Simulation summary

[HSE] PbGe4Se5 in Immm: theoretical smallest direct gap = 0.285 eV